Formula, Symmetry, Case, Method, Result
VAg3, Pm-3m, -, DFT (r2SCAN), formation enthalpy 0.26 eV atom⁻¹
CeLi2In, P4/mmm, P4/mmm order with 67% unlike pairs, MS-PBEl, density of electronic states g(E) within roughly 0.4 eV on either side of the Fermi level 1.125 states/eV per atom; spin polarisation of the electronic states near the Fermi level 42.07 %; largest local magnetic moment (spin contribution) 1.018 Bohr magnetons